{"formula": "CaZnBr2", "sg": "R-3m", "xc": "r2SCAN+rVV10+SOC", "volume [Å³ per atom]": 34.8}
{"formula": "Y-Zn-Ga compound YZn2Ga2", "sg": "Fmmm", "xc": "HSE12", "volume [Å³ per atom]": 18.3}
{"formula": "Ir-Al compound IrAl3", "sg": "Pm-3n", "xc": "GGA-PBEsol", "volume [Å³ per atom]": 14.4}
{"formula": "Sc2PBi", "sg": "P63/mmc", "xc": "DFT-LDA", "remark": "doubtful: it relaxed to a cell whose proportions differ from the given one's by over 8%", "volume [Å³ per atom]": 21.2}